We ran LAK on r2SCAN geometries on an O atom (bonded to 2 In, 1 Ga and 1 Zn; 3.92 Å from the defect) at interstitial H (charge +1; as a hydroxyl; nearest metals In at 2.4 Å, Zn at 2.5 Å, Zn at 2.6 Å, In at 2.6 Å and Ga at 2.7 Å) in a-InGaZnO4 (remark: such values missed their lab check; a learned potential made the glass) and found that its oxygen-17 quadrupolar coupling C_Q is -2.25 MHz. We ran HSE06 on r2SCAN geometries on an O atom (bonded to 3 Ga; 3.46 Å from the defect) at an O vacancy holding one H (charge +1; as H on metal; the missing O was bonded to 2 In and 1 Ga; nearest metals Ga at 1.7 Å, In at 2.1 Å, In at 3.3 Å, In at 3.5 Å and Ga at 3.6 Å) in amorphous oxide with a metal composition of In:Ga:Zn = 2:3:1 (remark: such values missed their lab check; a learned potential made the glass) and found that its oxygen-17 quadrupolar coupling C_Q is 5.79 MHz. When an O atom (bonded to 3 In and 1 Ga; 3.77 Å from the defect) at interstitial H (charge +1; as a hydroxyl; nearest metals Zn at 2.5 Å, Zn at 2.6 Å, Ga at 2.7 Å, In at 2.7 Å and In at 2.9 Å) in amorphous In-Ga-Zn oxide (In:Ga:Zn = 2:2:1) is calculated with r²SCAN (remark: such values missed their lab check; a learned potential made the glass), the oxygen-17 quadrupolar coupling C_Q is -1.75 MHz and the quadrupolar asymmetry parameter ηQ is 0.72. We ran LAK on r2SCAN geometries on an O atom (bonded to 4 In; 2.74 Å from the defect) at an O vacancy (charge +2; the missing O was bonded to 4 In; nearest metals In at 2.3 Å, In at 2.5 Å, In at 2.5 Å, In at 2.6 Å and In at 3.1 Å) in a-In2O3 (remark: such values missed their lab check; a learned potential made the glass) and found that its oxygen-17 quadrupolar coupling C_Q is -2.17 MHz. We ran r2SCAN with semicore states on an O atom (bonded to 1 Ga and 3 Zn at 1.87 to 2.33 Å) in amorphous Ga-Zn oxide (Ga:Zn = 1:1) (defect-free, quenched sample 2) (remark: such values missed their lab check; a learned potential made the glass; the sign means little, as η is near 1) and found that its oxygen-17 quadrupolar coupling C_Q is 3.63 MHz. When an O atom (bonded to 1 In, 1 Ga and 1 Zn at 1.96 to 2.04 Å) in amorphous oxide with a metal composition of In:Ga:Zn = 5:1:3 (quenched sample no. 3, free of defects) is calculated with HSE06 on r2SCAN geometries (remark: such values missed their lab check; a learned potential made the glass), the oxygen-17 quadrupolar coupling C_Q is 5.08 MHz. We ran r2SCAN with semicore states on an O atom (bonded to 1 Ga and 2 Zn at 1.86 to 1.96 Å) in amorphous oxide with a metal composition of In:Ga:Zn = 1:3:6 (quenched sample no. 4, free of defects) (remark: such values missed their lab check; a learned potential made the glass) and found that its oxygen-17 quadrupolar coupling C_Q is 4.08 MHz. When an O atom (bonded to 2 Ga and 1 Zn; 2.65 Å from the defect) at an O vacancy holding one H (charge +1; as H on metal; the missing O was bonded to 3 In and 1 Ga; nearest metals Ga at 2.1 Å, In at 2.2 Å, In at 2.3 Å, In at 2.6 Å and Zn at 3.6 Å) in amorphous oxide with a metal composition of In:Ga:Zn = 3:2:1 is calculated with HSE06 on r2SCAN geometries (remark: such values missed their lab check; a learned potential made the glass; the sign means little, as η is near 1), the oxygen-17 quadrupolar coupling C_Q is 4.28 MHz. We ran LAK on r2SCAN geometries on an O atom (neighbours Ga at 1.89 Å (which has 4 O), In at 2.05 Å (4 O), In at 2.10 Å (5 O); 2.53 Å from the defect) at an O vacancy (charge +2; the missing O was bonded to 3 In and 1 Ga; nearest metals In at 2.2 Å, Ga at 2.3 Å, In at 2.5 Å, In at 2.6 Å and Ga at 3.8 Å) in amorphous In-Ga mixed oxide with a molar In-to-Ga ratio of 1:1 (remark: such values missed their lab check; a learned potential made the glass) and found that its oxygen-17 quadrupolar coupling C_Q is 5.73 MHz and its quadrupolar asymmetry parameter ηQ is 0.50. We ran HSE06 on r2SCAN geometries on an O atom (bonded to 1 In and 3 Zn; 3.95 Å from the defect) at an O vacancy (charge +2; the missing O was bonded to 2 In and 1 Ga; nearest metals In at 2.3 Å, In at 2.4 Å, Ga at 2.6 Å, Zn at 3.4 Å and Ga at 3.5 Å) in amorphous oxide with a metal composition of In:Ga:Zn = 3:1:2 (remark: such values missed their lab check; a learned potential made the glass; the sign means little, as η is near 1) and found that its oxygen-17 quadrupolar coupling C_Q is 2.95 MHz. When an O atom (bonded to 2 In and 2 Zn at 1.91 to 2.18 Å) in amorphous oxide with a metal composition of In:Ga:Zn = 1:3:2 (quenched sample no. 4, free of defects) is calculated with LAK on r2SCAN geometries (remark: such values missed their lab check; a learned potential made the glass), the oxygen-17 quadrupolar coupling C_Q is 3.28 MHz. When an O atom (bonded to 1 Ga and 3 Zn; 2.99 Å from the defect) at an O vacancy (charge 0; the missing O was bonded to 1 In, 1 Ga and 2 Zn; nearest metals Zn at 1.6 Å, In at 1.9 Å, Zn at 2.3 Å, Ga at 2.5 Å and Zn at 3.2 Å) in amorphous oxide with a metal composition of In:Ga:Zn = 1:1:2 is calculated with LAK on r2SCAN geometries (remark: such values missed their lab check; a learned potential made the glass; it may ionize in a larger cell; includes a lasting rearrangement of the glass), the oxygen-17 quadrupolar coupling C_Q is -2.31 MHz. We ran r²SCAN on an O atom (bonded to 2 Ga and 1 Zn; 3.67 Å from the defect) at interstitial H (charge +1; as a hydroxyl; nearest metals Zn at 2.4 Å, Zn at 2.5 Å, Ga at 2.6 Å, In at 2.7 Å and In at 2.8 Å) in amorphous oxide with a metal composition of In:Ga:Zn = 4:2:3 (remark: such values missed their lab check; a learned potential made the glass) and found that its oxygen-17 quadrupolar coupling C_Q is 3.41 MHz and its quadrupolar asymmetry parameter ηQ is 0.38. When an O atom (bonded to 3 In; to 4 In without the defect; 2.19 Å from the defect) at an O vacancy (charge 0; the missing O was bonded to 3 In; nearest metals In at 1.3 Å, In at 1.9 Å, In at 2.5 Å, In at 3.6 Å and In at 3.6 Å) in amorphous oxide with a metal composition of In:Ga:Zn = 10:1:1 is calculated with r²SCAN (remark: such values missed their lab check; a learned potential made the glass; includes a lasting rearrangement of the glass), the oxygen-17 quadrupolar coupling C_Q is 5.56 MHz and the quadrupolar asymmetry parameter ηQ is 0.09. When an O atom (bonded to 1 In and 3 Zn; 2.81 Å from the defect) at interstitial H (charge -1; as H on metal; nearest metals Zn at 1.7 Å, Zn at 1.8 Å, In at 2.7 Å, Zn at 2.7 Å and Zn at 2.9 Å) in amorphous In-Zn oxide (In:Zn = 1:3) is calculated with LAK on r2SCAN geometries (remark: such values missed their lab check; a learned potential made the glass; usually not the lowest form at this charge), the oxygen-17 quadrupolar coupling C_Q is 1.59 MHz. When an O atom (bonded to 3 In; 3.49 Å from the defect) at interstitial H (charge +1; as a hydroxyl; nearest metals In at 2.5 Å, In at 2.7 Å, In at 2.8 Å, In at 2.8 Å and In at 2.9 Å) in amorphous In-Zn mixed oxide with a molar In-to-Zn ratio of 5:1 is calculated with LAK on r2SCAN geometries (remark: such values missed their lab check; a learned potential made the glass), the oxygen-17 quadrupolar coupling C_Q is 4.40 MHz. We ran LAK on r2SCAN geometries on an O atom (bonded to 1 Ga and 3 Zn; 3.08 Å from the defect) at interstitial H (charge -1; as H on metal; nearest metals Zn at 1.6 Å, Zn at 1.8 Å, Zn at 2.8 Å, Zn at 3.2 Å and Ga at 3.3 Å) in amorphous Ga-Zn oxide (Ga:Zn = 1:2) (remark: such values missed their lab check; a learned potential made the glass; usually not the lowest form at this charge; includes a lasting rearrangement of the glass) and found that its oxygen-17 quadrupolar coupling C_Q is -2.99 MHz. When an O atom (bonded to 2 In and 1 Zn; 3.70 Å from the defect) at interstitial H (charge +1; as a hydroxyl; nearest metals Zn at 2.4 Å, Zn at 2.4 Å, Zn at 2.6 Å, Zn at 2.7 Å and Zn at 2.7 Å) in amorphous In-Zn mixed oxide with a molar In-to-Zn ratio of 1:5 is calculated with r²SCAN (remark: such values missed their lab check; a learned potential made the glass), the oxygen-17 quadrupolar coupling C_Q is -4.84 MHz and the quadrupolar asymmetry parameter ηQ is 0.77. When an O atom (bonded to 1 In and 3 Zn; 3.80 Å from the defect) at an O vacancy holding two H (charge +2; as one H on metal and a hydroxyl; the missing O was bonded to 4 Zn; nearest metals Zn at 2.0 Å, Zn at 2.3 Å, Zn at 2.3 Å, Zn at 2.3 Å and Zn at 3.5 Å) in amorphous oxide with a metal composition of In:Ga:Zn = 1:1:4 is calculated with r²SCAN (remark: such values missed their lab check; a learned potential made the glass), the oxygen-17 quadrupolar coupling C_Q is -2.43 MHz and the quadrupolar asymmetry parameter ηQ is 0.78. We ran LAK on r2SCAN geometries on an O atom (bonded to 2 In and 2 Zn; 2.70 Å from the defect) at an O vacancy (charge +2; the missing O was bonded to 2 In and 1 Zn; nearest metals In at 2.6 Å, In at 2.6 Å, Zn at 2.9 Å, Ga at 3.1 Å and In at 3.5 Å) in amorphous oxide with a metal composition of In:Ga:Zn = 3:1:1 (remark: such values missed their lab check; a learned potential made the glass; includes a lasting rearrangement of the glass) and found that its oxygen-17 quadrupolar coupling C_Q is 2.76 MHz. We ran HSE06 on r2SCAN geometries on an O atom (bonded to 3 In; 3.79 Å from the defect) at an O vacancy (charge +2; the missing O was bonded to 4 In; nearest metals In at 1.8 Å, In at 2.2 Å, In at 2.2 Å, In at 2.8 Å and In at 3.6 Å) in amorphous oxide with a metal composition of In:Ga:Zn = 5:1:6 (remark: such values missed their lab check; a learned potential made the glass; includes a lasting rearrangement of the glass) and found that its oxygen-17 quadrupolar coupling C_Q is 4.39 MHz. When an O atom (bonded to 2 In and 1 Ga; 4.00 Å from the defect) at an O vacancy (charge 0; the missing O was bonded to 1 In, 1 Ga and 1 Zn; nearest metals Ga at 1.5 Å, In at 1.7 Å, Zn at 2.0 Å, Ga at 3.1 Å and Zn at 3.5 Å) in amorphous oxide with a metal composition of In:Ga:Zn = 2:1:1 is calculated with LAK on r2SCAN geometries (remark: such values missed their lab check; a learned potential made the glass), the oxygen-17 quadrupolar coupling C_Q is 4.71 MHz. We ran r²SCAN on an O atom (bonded to 1 In and 2 Ga; 3.22 Å from the defect) (the lower in coupling of 2 such) at an O vacancy holding one H (charge +1; as H on metal; the missing O was bonded to 1 In and 2 Ga; nearest metals Ga at 1.9 Å, Ga at 2.0 Å, In at 2.3 Å, In at 3.3 Å and Ga at 3.5 Å) in amorphous In-Ga oxide (In:Ga = 1:2) (remark: such values missed their lab check; a learned potential made the glass) and found that its oxygen-17 quadrupolar coupling C_Q is -5.37 MHz and its quadrupolar asymmetry parameter ηQ is 0.80. When an O atom (bonded to 2 In and 1 Ga at 1.88 to 2.10 Å) in amorphous In-Ga oxide (In:Ga = 3:1) (defect-free, quenched sample 4) is calculated with LAK on r2SCAN geometries (remark: such values missed their lab check; a learned potential made the glass), the oxygen-17 quadrupolar coupling C_Q is 5.79 MHz. When an O atom (bonded to 1 In and 3 Zn at 1.93 to 2.10 Å) in amorphous In-Zn oxide (In:Zn = 1:1) (defect-free, quenched sample 1) is calculated with r²SCAN (remark: such values missed their lab check; a learned potential made the glass), the oxygen-17 quadrupolar coupling C_Q is 1.64 MHz and the quadrupolar asymmetry parameter ηQ is 0.25. When an O atom (bonded to 3 Ga; 3.09 Å from the defect) at interstitial H (charge +1; as a hydroxyl; nearest metals Ga at 2.5 Å, Ga at 2.6 Å, Ga at 2.6 Å, Ga at 3.2 Å and Ga at 3.3 Å) in amorphous Ga2O3 is calculated with LAK on r2SCAN geometries (remark: such values missed their lab check; a learned potential made the glass), the oxygen-17 quadrupolar coupling C_Q is 5.92 MHz. We ran HSE06 on r2SCAN geometries on an O atom (bonded to 1 In and 2 Zn; 1.73 Å from the defect) at interstitial H (charge -1; as a hydroxyl; nearest metals Zn at 2.6 Å, In at 2.7 Å, In at 2.7 Å, In at 2.8 Å and Zn at 3.0 Å) in amorphous In-Ga-Zn oxide (In:Ga:Zn = 2:1:2) (remark: such values missed their lab check; a learned potential made the glass; metals trap two of the electrons, and in HSE06 such forms are almost never as stable as charge +1; includes a lasting rearrangement of the glass; the sign means little, as η is near 1) and found that its oxygen-17 quadrupolar coupling C_Q is -3.34 MHz. We ran HSE06 on r2SCAN geometries on an O atom (bonded to 2 Ga and 1 Zn; 3.74 Å from the defect) at interstitial H (charge -1; as a hydroxyl; nearest metals Ga at 2.3 Å, Ga at 2.4 Å, Ga at 2.4 Å, Ga at 2.9 Å and Ga at 3.0 Å) in amorphous Ga-Zn mixed oxide with a molar Ga-to-Zn ratio of 5:1 (remark: such values missed their lab check; a learned potential made the glass; metals trap two of the electrons, and in HSE06 such forms are almost never as stable as charge +1) and found that its oxygen-17 quadrupolar coupling C_Q is 5.27 MHz.